Crystal, Space group, Method, Result
Mg2Be3S2Se3, R3m, PET-OMAD-S (machine-learned potential), elastic stiffness constant C44 15.88 GPa; polycrystalline Poisson's ratio ν (Hill average) 0.321; polycrystalline longitudinal sound velocity 5.543 km s⁻¹; polycrystalline transverse sound velocity 2.845 km s⁻¹; θD from elastic constants 355.2 K
KScTe2, P-3m1, PET-OMAD-S (machine-learned potential), elastic stiffness constant C44 19.76 GPa; polycrystalline Poisson's ratio ν (Hill average) 0.240; polycrystalline longitudinal sound velocity 3.570 km s⁻¹; polycrystalline transverse sound velocity 2.089 km s⁻¹; θD from elastic constants 218.3 K
Bi2RuAlO6, R-3, MACE-MPA-0 (machine-learned potential), elastic stiffness constant C44 48.11 GPa; highest Γ-point phonon frequency of the simulation cell 577.7 1/cm; polycrystalline Poisson's ratio ν (Hill average) 0.318; polycrystalline longitudinal sound velocity 4.460 km s⁻¹; polycrystalline transverse sound velocity 2.304 km s⁻¹; θD from elastic constants 334.9 K
PtLi2Cu4, I4/mmm, MACE-MPA-0 (machine-learned potential), elastic stiffness constant C44 53.36 GPa; polycrystalline Poisson's ratio ν (Hill average) 0.308; polycrystalline longitudinal sound velocity 4.200 km s⁻¹; polycrystalline transverse sound velocity 2.214 km s⁻¹; θD from elastic constants 304.7 K